DFT results

Calculations on the (11-20) surface of Au3AgZn4 (R-3m) (6.6 Å film) with optPBE-vdW yield a mean density of states in a window of roughly ±0.2 eV centred on E_F of 0.297 states/eV per atom.
Calculations on a barium dopant on a europium site in EuPt4In (F-43m) (1 in 4) with HSE06 yield a mean density of states in a window of roughly ±0.4 eV centred on E_F of 0.388 states/eV per atom, a spin polarization near E_F of 24.57 %, a total magnetic moment per cell of 20.75 μ_B and a maximum site-projected spin moment of 6.886 μ_B.
Calculations on a neutral nitrogen vacancy (next to 1 In and 5 Sc) in YSc3In2N6 (Amm2) (24-atom cell) with r2SCAN0 yield a theoretical largest energy gap near the Fermi level of 1.433 eV and a theoretical energy gap between occupied and unoccupied states of 0.000 eV.
With PBEsol, we obtain for the (0 1 0) surface of V3Se4 (C2/m) (5.0 Å film) (remark: not the ground state) a magnetic moment of 0.23 Bohr magnetons per atom.
With PBEsol+D3(BJ), we obtain for the (1 0 0) surface of BaAuZnGa2 (I-4m2) (9.2 Å film) a workfunction of 3.59 eV.
Calculations on BaY2S3 (P-3m1) with r2SCAN yield a mean density of states in a window of roughly ±0.4 eV centred on E_F of 0.388 states/eV per atom.
With PBEsol, we obtain for the (100) surface of U2W (I4/mmm) (8.5 Å film) a theoretical VBM–CBM gap of 0.00 eV.
Calculations on the (101) surface of Ir3Si (I4/mcm) (6.6 Å film) with PBEsol yield a workfunction of 5.18 eV.
With PBEsol, we obtain for TiNi2Si2 (I4/mmm) an enthalpy of formation of -0.71 eV per atom.
With rev-vdW-DF2, we obtain for a zirconium dopant on a tantalum site in 1T-tantalum disulfide (11.1% Zr) a mean density of states in a window of roughly ±0.4 eV centred on E_F of 0.451 states/eV per atom.
With vdW-DF-cx, we obtain for the (1 0 0) surface of HfWO4 (P4/nmm) (5.3 Å film) (remark: doubtful: it includes the strain energy of another functional's geometry) a γ_surf of 2.08 J/m^2.
Calculations on a germanium dopant on an indium site (next to 2 In and 10 Sr) in Sr7In3O2 (P2/m) (1 in 6) with HSE06 yield a substitution energy E_sub of 0.13 eV.
With HSE06, we obtain for the (3 1 1) surface of copper germanide (Pm-3m) (5.5 Å film) a theoretical VBM–CBM gap of 0.00 eV.
Calculations on TiCo (P4/mmm) with r2SCAN yield a mean density of states in a window of roughly ±0.4 eV centred on E_F of 0.640 states/eV per atom, a spin polarization near E_F of 64.48 % and a maximum site-projected spin moment of 1.389 μ_B.
With PET-OMat-S (machine-learned potential), we obtain for Hf4ZnAlN2 (P-6m2) (remark: without LO-TO splitting) a highest-frequency Γ mode without LO–TO splitting of 528 cm-1.
With HSE06, we obtain for Ti substituting for Hf in ScHf2Co4Si4 (C2/m) (1 in 6) a substitution energy E_sub of 0.18 eV.
Calculations on the (11-20) surface of Co2PdNi (P-6m2) (3.8 Å film) with r2SCAN+SOC yield a mean density of states in a window of roughly ±0.2 eV centred on E_F of 0.939 states/eV per atom, a maximum site-projected spin moment of 2.128 μ_B and a magnitude of the largest atomic orbital magnetic moment of 0.086 μ_B.
Calculations on K2MgZrSe3S (Pm) with PBEsol (remark: doubtful) yield a hole effective mass (harmonic mean over directions) of 0.491 m_0.
With HSE06, we obtain for the (1 1 0) surface of Heusler TiPd2Sn (6.8 Å film) a workfunction of 4.41 eV.
Calculations on Rb2P3 (Fmmm) with DD-r2SCANH yield a theoretical largest energy gap near the Fermi level of 2.058 eV and a theoretical energy gap between occupied and unoccupied states of 2.058 eV.
Calculations on Au6Cu5In (P2/m) with vdW-DF3-opt2 yield a mean density of states in a window of roughly ±0.4 eV centred on E_F of 0.300 states/eV per atom.
Calculations on the (1 1 0) surface of rocksalt neptunium monoselenide (10.1 Å film) with PBEsol yield a γ_surf of 1.30 J/m^2.
Calculations on CrCo2 (Cmcm) with MEAM (force field) yield a volume per atom of 11.2 Å3/atom.
Calculations on a neutral aluminum vacancy (site 1 of 4) in WMoCuAl9 (P312) (36-atom cell) with HSE06 yield a mean density of states in a window of roughly ±0.4 eV centred on E_F of 0.362 states/eV per atom.
Calculations on a manganese dopant on a cobalt site in CaCoSi (P4/nmm) (1 in 8) with r2SCAN yield a mean density of states in a window of roughly ±0.4 eV centred on E_F of 0.603 states/eV per atom.
Calculations on Ta2V3Sn (P63/mmc) with BEEF-vdW yield a mean density of states in a window of roughly ±0.4 eV centred on E_F of 1.139 states/eV per atom.
With HISS, we obtain for a gallium dopant on an indium site (site 3 of 5) in ordered InP0.125As0.875 (Amm2) (1 in 16) a theoretical largest energy gap near the Fermi level of 0.960 eV and a theoretical energy gap between occupied and unoccupied states of 0.960 eV.
With r2SCAN+D4, we obtain for ordered Ga0.2Al0.8As (I-4m2) a hole effective mass (harmonic mean over directions) of 0.244 m_0.
Calculations on a neutral zirconium interstitial in ScZr4 (C2/m) (30-atom cell) with r2SCAN yield a mean density of states in a window of roughly ±0.4 eV centred on E_F of 1.243 states/eV per atom.
Calculations on a manganese dopant on a tantalum site in double perovskite strontium aluminum tantalate (Fm-3m) (1 in 4) with MS1 (remark: doubtful: the moment doesn't fit the electron count, so bands are partly filled on this k-mesh) yield a total magnetic moment per cell of 3.549 μ_B and a maximum site-projected spin moment of 2.660 μ_B.
With HSE06, we obtain for the (100) surface of Cs3VO2S2 (Imm2) (9.8 Å film) an electron affinity (EA) of 2.07 eV.
With r2SCAN, we obtain for the (100) surface of Ni7In3 (C2/m) (13.0 Å film) a theoretical VBM–CBM gap of 0.00 eV.